First-principles data

* hexagonal yttrium monoaluminate: r2SCAN with independent particles and HSE06's gap Abbe number 53.1